Simulation summary

Crystal  Space group  Method  Result  experiment
monoclinic LiCdBSe3  Cc, #9  DFT (r2SCAN)  mass per unit volume 4.33 g/cm³; signed distance to the hull of all other phases (positive above) 55 meV per atom; cohesion energy 3.39 eV per atom  -
Th2Sb2AsS  Pmma  r2SCAN+rVV10  mass per unit volume 8.77 g/cm³; signed distance to the hull of all other phases (positive above) -12 meV per atom; cohesion energy 5.48 eV per atom; density of states at the Fermi level 0.25 per eV per atom  -
trigonal CuI  P3m1, #156  r2SCAN+rVV10  mass per unit volume 5.95 g/cm³; signed distance to the hull of all other phases (positive above) 52 meV per atom; cohesion energy 2.93 eV per atom  CuI (F-43m): cohesive energy = 2.65 eV per atom; CuI (marshite, γ, sphalerite type, F-43m): density = 5.68 g/cm³
ThGa2  I41/amd  DFT (r2SCAN)  mass per unit volume 9.27 g/cm³; signed distance to the hull of all other phases (positive above) -102 meV per atom; cohesion energy 4.61 eV per atom; density of states at the Fermi level 0.13 per eV per atom  -